Computed values

Q: What does HISS give for Si on Hf's site in HfSiO4 in I41/amd (net spin 0 μB at charge 0 and 1 μB at charge -1) (remark: such values missed their lab check)?
A: The Franck–Condon shift dFC in charge state 0, from the geometry of charge state -1 is 2.52 eV, the Huang–Rhys factor S for relaxation in charge state 0 from the geometry of charge state -1 is 53, the effective vibrational energy ħΩ of the charge 0 state along the 0/-1 configuration coordinate is 44 meV, the Franck–Condon shift dFC in charge state -1, from the geometry of charge state 0 is 2.21 eV, the Huang–Rhys factor S for relaxation in charge state -1 from the geometry of charge state 0 is 86 and the effective vibrational energy ħΩ of the charge -1 state along the 0/-1 configuration coordinate is 23 meV.

Q: What does transition-state theory on HSE06-D3(BJ)//r2SCAN+rVV10 with a CCSD(T) cluster correction give for the reaction O-Si(SiCl3)(OH)2* + H2O → O-Si(OH)3* + SiHCl3 (co-reactant's ligand exchange; following O-H* + Si2Cl6 → O-Si(SiCl3)Cl2* + HCl and then O-Si(SiCl3)Cl2* + H2O → O-Si(SiCl3)Cl(OH)* + HCl and then O-Si(SiCl3)Cl(OH)* + H2O → O-Si(SiCl3)(OH)2* + HCl; the grafted Si is bonded to one O of the surface; SiCl3 = trichlorosilyl) on hydroxylated α-cristobalite SiO2(101) (single silanols, 4.9 OH/nm²) (in-plane supercell area of 1.63 nm²) (remark: r2SCAN+rVV10 missed its lab check on barriers; a higher saddle may lie on the way)?
A: The base-10 logarithm of the forward reaction rate constant (s⁻¹) from the adsorbed complex at 300 °C is 0.3 and the base-10 logarithm of the forward reaction rate constant (s⁻¹) from the adsorbed complex at 400 °C is 1.9.

Task: estimate the r2SCAN+rVV10 result for EtCOOH adsorbed on bare monoclinic ZrO2(-111) (coverage 0.75 per nm², intact) (remark: at best metastable, as a reacted form is lower in r2SCAN+rVV10; a bond of the surface opens).
Answer: E_ads (negative for stable adsorption) -1.90 eV

Q: What does PBEsol ΔSCF on r2SCAN+rVV10 geometries give for an O atom (bonded to C, and to Hf of the surface; accepting an H bond from O) of intact adsorbed acetylacetone (enol) on hydroxylated m-HfO2(-111) termination (per nm²: 2.3 terminal OH, 2.3 μ-OH, 2.3 H2O) (surface coverage 0.76 nm⁻²) (remark: not checked against measurements; at best metastable, as a reacted form is lower)?
A: The O 1s binding energy shift relative to O bonded to C in gas-phase acetylacetone is 0.09 eV.

Task: estimate the LDA on r2SCAN+rVV10 geometries result for a shorted capacitor of wurtzite Ga0.67Sc0.33N (0001) between V-ended VN(111) electrodes (8 cation planes thick, ordered alloy with zigzag chains of the rarer cation, rock-salt VN strained to fit the film, single domain) (remark: the same calculation in r2SCAN+rVV10 missed its lab check; an interface reacted; rough, as the potential in the film isn't linear; includes any change in the interface's bonding).
Answer: change in electron barrier height on polarisation reversal (pointing away from the electrode minus towards it) -0.03 eV

Task: estimate the HISS result for one H atom captured in an O vacancy in a-InGaZnO_x (In:Ga:Zn = 3:1:1) (sample of 21 electron-trapping sites, Fermi energy at the conduction band edge) (remark: a learned potential made the glass; not checked against measurements).
Answer: proportion of sites with a stable charge of +1 100 %

Task: estimate the ωB97M-V/SMD//B3LYP-D4 result for the second transition state in the aqueous oxidation of the Si-Si bond of SiH3-SiH3 (a cluster model of silicon) by HO2⁻ (1 further explicit water, etchant at 1 mol/L, multistep oxidation; at this point: Si-O forms, Si-Si breaks and O-O breaks).
Answer: Wiberg bond index of the Si–Si bond to the leaving group 0.69, partial charge on the central Si from IAO population analysis 0.29 e, charge of the departing Si atom in the intrinsic atomic orbital basis 0.68 e and Si-O Wiberg bond order (forming bond) 0.17

Task: estimate the r2SCAN on HSE06 geometries result for the oxygen–vacancy complex (O_{P}–Va_{In}) in zinc-blende InP (charge -1, spin 1/2, about Cs symmetry, nucleus: P with 3 In at 2.55 Å, with the most spin) (remark: the isotropic part lacks core polarization).
Answer: isotropic component of the phosphorus-31 hyperfine tensor 375 MHz and b(³¹P) (A∥ = a + 2b) 223 MHz

Q: What does r2SCAN ΔSCF on r2SCAN+rVV10 geometries give for a C atom (in C2H5Zn; bonded to 3 H and C) of the adsorbed product of the step ZnEt2 → ZnEt* + Et* on bare (110)-oriented copper surface (surface coverage 0.93 nm⁻²) (remark: not checked against measurements; the product may have lower forms)?
A: The C 1s core-level shift vs. C bonded to 3 H and C in gaseous DEZ (adsorbate-free surface work function added) is -1.64 eV, the initial-state part of the C 1s shift (relative to C bonded to 3 H and C in gaseous ZnEt2, after adding the adsorbate-free surface's work function) is 0.28 eV and the final-state (screening) part of the C 1s shift (relative to C bonded to 3 H and C in gaseous ZnEt2, after adding the adsorbate-free surface's work function) is -1.92 eV.

Task: estimate the r2SCAN+rVV10//rev-vdW-DF2 result for the elementary step CH2C* + * → CH2* + C* on Ir(100) (remark: the same calculation in rev-vdW-DF2 missed its lab check).
Answer: Ea from the adsorbed reactant 1.43 eV

Q: What does transition-state theory on RPBE with PBEsol's prefactor give for a single W adatom on Ti(0001) (remark: the same calculation in r2SCAN+rVV10 missed its lab check on barriers; functionals disagree on its spin; the prefactor is assumed, and may be tenfold off)?
A: The adatom-surface atom exchange rate per path at 25 °C is 1.5e-05 s⁻¹, the adatom-surface atom exchange rate per path at 100 °C is 0.039 s⁻¹, the adatom-surface atom exchange rate per path at 250 °C is 310 s⁻¹ and the adatom-surface atom exchange rate per path at 400 °C is 45000 s⁻¹.

Task: estimate the r2SCAN result for Au on Mg's site in MgO in Fm-3m (charge +3, atom: O with 1 Au at 2.02 Å and 5 Mg at 2.17 to 2.29 Å, 2.0 Å from the defect).
Answer: O Bader charge q (ground state) -1.28 e

Task: estimate the rev-vdW-DF2 result for the band of the symmetric Mo-O stretch of OH bonded to three Mo (one mode per cell) at the reacting site before the step OH* → O* + H* (earlier: OH is adsorbed alone) on Mo(110) with no preadsorbed species (in-plane cell area of 1.1 nm²) (remark: not checked against measurements).
Answer: IR intensity per cell with the field normal to the surface 0.4 km/mol

Q: What does HSE06 ΔSCF on r2SCAN+rVV10 geometries give for an N atom (in C8H25HfN4; bonded to 2 C and Hf; one of 3 alike) of reacted Hf(NMe2)4 (turned into C8H25HfN4 (with H from the slab, on O)) on hydroxylated hexagonal (wurtzite) ZnO(10-10) with terminal OH at 3.0, bridging OH at 3.0 and H2O at 3.0 per nm² (surface coverage 0.75 nm⁻²) (remark: its lab check passed, but had no case like this; other products may be lower)?
A: The N 1s core ionization energy (relative to the vacuum level of the surface with no adsorbate, calibrated using one experimental peak) is 402.46 eV.

Task: estimate the PBEsol on HSE06 geometries result for S on P's site next to a vacancy of Ga in zinc-blende GaP in F-43m (charge 0, spin 1, about C3v symmetry, nucleus: Ga with 4 P at 2.34 to 2.37 Å, 2.34 Å from the atom with the most spin, mean of 3 alike).
Answer: spin density integrated over the atom's Voronoi cell 0.008 electrons

Q: What does r2SCAN give for polar orthorhombic (Pca21) ZrO2 with Sc on 3.12% of the cation sites and V on 3.12% of the cation sites (stress-free, one quasi-random Zr30ScVO64 cell, uniform polarization reversal through the tetragonal structure) (remark: the same calculation in r2SCAN+rVV10 missed its lab check; probably an upper bound; real films switch at far lower fields)?
A: The forward intrinsic coercive field (maximum-slope estimate from the switching path) is 8.3 MV/cm and the intrinsic Ec from the steepest slope of the path (backward) is 8.1 MV/cm.